{"compound": "hexagonal GaAs (gallium arsenide)", "space_group": "P63/mmc", "experimental value": "GaAs (zincblende, F-43m): Debye temperature 346 K (from elastic constants)", "method": "GFN1-xTB (tight binding)", "θD from the mean sound velocity [K]": 199.2}
{"compound": "hexagonal CuRb5Se3", "space_group": "P-62m", "system": "+1% biaxial strain in the (11-20) plane", "method": "HSE06", "calculated minimum direct band gap [eV]": 1.354}
{"compound": "rhombohedral MgRb2C2O6", "space_group": "R-3m", "method": "PBEsol", "cell volume per atom [Å^3/atom]": 13.0}
{"compound": "orthorhombic ordered Hf0.5Ti0.5Si2", "space_group": "F222", "system": "+1% uniaxial strain along [001]", "method": "MACE-MPA-0 (machine-learned potential)", "cell volume per atom [Å^3/atom]": 15.2}
{"compound": "rhombohedral Sn2NP", "space_group": "R-3m", "method": "PET-OMat-S (machine-learned potential)", "formation energy from the elements [eV per atom]": 0.35}
{"compound": "trigonal W3NbSSe7", "space_group": "P3m1", "system": "-1% uniaxial strain along [1-100]", "method": "PBE", "density of states within about 0.4 eV of the Fermi energy [states/eV per atom]": 0.214}
{"compound": "PdPtSe2S2", "system": "sheet", "method": "HSE06@PBE", "E_vac − E_VBM [eV]": 5.97}
{"compound": "BaSrTiSnO6", "space_group": "P42/mmc", "method": "PBE", "remark": "doubtful", "electron effective mass [m0]": 0.49}
{"compound": "Gd4Cu5P7", "space_group": "I-42m", "method": "PBE+U", "highest spin moment of any atom [Bohr magnetons]": 6.900}
{"compound": "RuIr5", "space_group": "C2/m", "method": "optB88-vdW", "density of states within about 0.2 eV of the Fermi energy [states/eV per atom]": 0.876}
{"compound": "TaAs", "space_group": "P-6m2", "method": "optB88-vdW", "wavenumber of the lowest-lying optical phonon at the Brillouin zone centre (negative if imaginary) [1/cm]": 231.7}
{"compound": "wurtzite indium nitride", "space_group": "P63mc", "system": "-4.5% biaxial strain in the (10-10) plane, other dimensions held", "experimental value": "unstrained InN (P63mc): band gap 0.67 eV", "method": "AM05", "remark": "doubtful: the gap is so narrow that the bands may be crossed or inverted", "calculated minimum direct band gap [eV]": 0.075}